DFT results

crystal	symmetry	system	theory	computed band gap [eV]
RbBa2TaO5	Immm	(100) surface, 8.1 Å film	hybrid DFT (HSE06)	3.5
YRhPO	P4/nmm	(100) surface, 7.8 Å film	DFT (PBEsol)	0.0